1. BaSrGa4O8 (Imm2), Pb substituting for Ga, 1 in 8: r2SCAN+rVV10 M_tot per cell 1 μ_B, largest local magnetic moment (spin contribution) 0.222 μ_B
2. Ag3K3As2 (R-3m, #166), Si_As center, 1 in every 8 substituted: LAK M_tot per cell 1 μ_B, largest local magnetic moment (spin contribution) 0.158 μ_B
3. In4P2AsSb (P3m1, #156), Zn_In center (next to 3 P and 1 Sb), 1 in every 16 substituted: DFT-LDA (remark: doubtful) M_tot per cell 0.000 μ_B, largest local magnetic moment (spin contribution) 0.000 μ_B
4. P2WO8 (P-1, #2), H_O center (site 4 of 6), 1 in every 32 substituted: optB88-vdW (remark: doubtful) M_tot per cell 0.126 μ_B
5. AuNa2RbO2 (Pnnm, #58), Ca_Na center, 1 in every 16 substituted: r²SCAN (remark: doubtful) M_tot per cell 0.000 μ_B, largest local magnetic moment (spin contribution) 0.000 μ_B
6. Cs2AgF5 (P4/mmm), neutral F vacancy (5-fold site), 32-atom cell: r2SCAN+D4 M_tot per cell 1 μ_B, largest local magnetic moment (spin contribution) 0.553 μ_B
7. 2H-CuScO2 (P63/mmc, #194), Mn_Cu center, 1 in every 8 substituted: AK13 M_tot per cell 4 μ_B, largest local magnetic moment (spin contribution) 3.987 μ_B
8. GeBi2Te4 (R-3m), Mo substituting for Ge, 1 in 4: rVV10 (remark: doubtful: the moment doesn't fit the electron count, so bands are partly filled on this k-mesh) M_tot per cell 3.646 μ_B, largest local magnetic moment (spin contribution) 2.450 μ_B
9. kesterite SnZnCu2Se4, Ir_Sn center, x_Ir = 12.5%: GGA-PBEsol (remark: doubtful) M_tot per cell 0.098 μ_B, largest local magnetic moment (spin contribution) 0.026 μ_B
10. In2Al5P3As4 (R3m), Si substituting for P (next to 4 Al), 1 in 9: AM05 (remark: doubtful) M_tot per cell 0.971 μ_B
11. TlThTe2Cl (P-1, #2), Se_Cl center, 1 in every 6 substituted: HSE (remark: doubtful) M_tot per cell 0.500 μ_B, largest local magnetic moment (spin contribution) 0.193 μ_B
12. Zn3HgCd3S7 (R3m, #160), neutral V_Cd center (site 2 of 3), supercell size: 42 atoms: r²SCAN (remark: doubtful: the moment doesn't fit the electron count, so bands are partly filled on this k-mesh) M_tot per cell 1 μ_B, largest local magnetic moment (spin contribution) 0.231 μ_B
13. Cu3Au-type Ni3Mn, Si_Ni center, 1 in every 24 substituted: r²SCAN (remark: doubtful) M_tot per cell 42.65 μ_B
14. Bi3Sc2SbTe9 (Cm, #8), Zr_Bi center (site 1 of 3), x_Zr = 11.1%: r2SCAN+D3(BJ) M_tot per cell 1 μ_B, largest local magnetic moment (spin contribution) 0.579 μ_B
15. Ca2SnO4 (Pbam), C substituting for O (5-fold site), 1 in 32: GGA-PBEsol M_tot per cell 2 μ_B, largest local magnetic moment (spin contribution) 1.155 μ_B
16. Al2CaO4 (P21/m, #11), Ag_Ca center, 1 in every 4 substituted: r²SCAN M_tot per cell 1 μ_B, largest local magnetic moment (spin contribution) 0.438 μ_B
17. RbK2Mn2F7 (I4/mmm), Al substituting for Mn, 1 in 4: WC (remark: not the ground state; doubtful: the moment doesn't fit the electron count, so bands are partly filled on this k-mesh) M_tot per cell 14.46 μ_B, largest local magnetic moment (spin contribution) 4.531 μ_B
18. ordered ZnS0.5Te0.5 (R3m, #160), Sb_S center (site 1 of 2), 1 in every 8 substituted: GGA-PBEsol (remark: doubtful) M_tot per cell 0.425 μ_B, largest local magnetic moment (spin contribution) 0.043 μ_B
19. Na3POS3 (Cmc21, #36), neutral H_i center, supercell size: 32 atoms: r2SCAN+D3(BJ)-ATM M_tot per cell 1 μ_B, largest local magnetic moment (spin contribution) 0.128 μ_B
20. β-cristobalite SiO2 (I-42d), neutral Si vacancy, 24-atom cell: GGA-PBEsol M_tot per cell 4 μ_B, largest local magnetic moment (spin contribution) 0.528 μ_B
21. ZnGaInO4 (R3m, #160), Nb_Zn center, 1 in every 4 substituted: DFT-LDA (remark: doubtful: the moment doesn't fit the electron count, so bands are partly filled on this k-mesh) M_tot per cell 1.73 μ_B, largest local magnetic moment (spin contribution) 1.201 μ_B
22. LiCoSO4F (P-1), neutral Li vacancy, 32-atom cell: r²SCAN M_tot per cell 13 μ_B, largest local magnetic moment (spin contribution) 2.844 μ_B
23. 6H-ZnS (P63mc, #186), Ta_Zn center (site 3 of 3), 1 in every 18 substituted: EV93 (remark: doubtful: the moment doesn't fit the electron count, so bands are partly filled on this k-mesh) M_tot per cell 1.517 μ_B, largest local magnetic moment (spin contribution) 0.911 μ_B
24. VCaO2 (C2/m, #12), Ti_V center, 1 in every 8 substituted: HISS (remark: doubtful) M_tot per cell 1 μ_B
25. GaIn5P2As4 (P3m1, #156), neutral V_As center (site 2 of 4), supercell size: 48 atoms: r2SCAN+D3(BJ)-ATM (remark: doubtful) M_tot per cell 0.333 μ_B, largest local magnetic moment (spin contribution) 0.030 μ_B
26. pyrochlore Sn2La2O7, Cr_Sn center, 1 in every 8 substituted: optPBE-vdW M_tot per cell 2 μ_B, largest local magnetic moment (spin contribution) 1.918 μ_B
27. In8Te3Se4S (P3m1, #156), neutral V_In center (site 3 of 8), supercell size: 48 atoms: rVV10 (remark: doubtful: the moment doesn't fit the electron count, so bands are partly filled on this k-mesh) M_tot per cell 0.555 μ_B, largest local magnetic moment (spin contribution) 0.051 μ_B
28. Mn2MgP2O8F2 (P1, #1), neutral V_P center (site 2 of 2), supercell size: 30 atoms: r²SCAN (remark: doubtful: the cell isn't fully relaxed) M_tot per cell 13 μ_B, largest local magnetic moment (spin contribution) 3.457 μ_B
29. Cu2CdSnTe4 (I-42m), Mn substituting for Cu, 6.25% Mn: GGA-PBEsol (remark: doubtful: the moment doesn't fit the electron count, so bands are partly filled on this k-mesh) M_tot per cell 4.75 μ_B, largest local magnetic moment (spin contribution) 4.091 μ_B
30. ordered Mg0.125Zn0.875O (I-42m, #121), P_O center (next to 4 Zn), 1 in every 16 substituted: GGA-PBEsol (remark: doubtful) M_tot per cell 0.333 μ_B, largest local magnetic moment (spin contribution) 0.102 μ_B
31. kagome-staircase V2Ni3O8, Co_V center, 1 in every 4 substituted: r2SCAN+rVV10 M_tot per cell 16 μ_B, largest local magnetic moment (spin contribution) 2.861 μ_B
32. MgSeO4 (Pnma), Au substituting for Mg, 1 in 8: GGA-PBEsol M_tot per cell 1 μ_B, largest local magnetic moment (spin contribution) 0.508 μ_B